First-principles data

Q: What does r²SCAN give for V2O5 [P4/n]?
A: The ΔEf is -2.5 eV/atom.
When V2O5 (Pmmn) is measured, the formation enthalpy is -370.6 kcal/mol (298.15 K).

Task: estimate the Slack's formula on r²SCAN's elastic constants result for Tm3B5O12 [Pmna, orthorhombic].
Answer: κ_lat at 300 K from Slack's equation 5.9 W m⁻¹ K⁻¹

Q: What does r²SCAN give for a (20-1) slab of CaV2O6 (calcium metavanadate) [C2/m, monoclinic]?
A: The IP is 8.5 eV.

Task: estimate the anisotropic Eliashberg theory in PBEsol result for Zr4TaC4 [I4/m, tetragonal].
Answer: superconducting transition temperature from anisotropic Eliashberg theory 3.9 K

Task: estimate the an optimally tuned hybrid with spin-orbit coupling result for ScGaO3 [C2/m, monoclinic].
Answer: theoretical E_gap 6.3 eV

Q: What does HSE06, of the electrons alone, at long wavelengths give for MgCdO2 [Pmc21]?
A: The birefringence Δn is 0.035 and the real part of the refractive index is 1.861.

Task: estimate the r²SCAN result for La2N2S [C2/m].
Answer: total magnetic moment per atom 0.0 Bohr magnetons per atom

Task: estimate the r²SCAN result for Ti3Mn [Fm-3m, cubic].
Answer: ρ 4.99 g/cm³, energy above the convex hull of competing phases -2 meV atom⁻¹, atomisation energy per atom 4.38 eV/atom and density of states at the Fermi energy 0.93 per eV per atom

Task: estimate the r²SCAN+U result for GaCrTeO6 [P4_2nm, tetragonal].
Answer: bulk modulus B0 218 GPa

Q: What does r²SCAN give for Si2Se [Cmcm, orthorhombic]?
A: The ΔEf is -0.2 eV/atom.

Q: What does r²SCAN give for NaNi3O6 [C2/m, monoclinic]?
A: The ρ is 4.27 g/cm³, the energy above the convex hull of competing phases is -11 meV atom⁻¹ and the atomisation energy per atom is 4.39 eV/atom.

Task: estimate the HSE06 result for K3InP2 [Ibam].
Answer: ε_inf 5.59, min ω_opt(Γ) 54 1/cm and highest Γ-point phonon frequency including LO–TO splitting 286 1/cm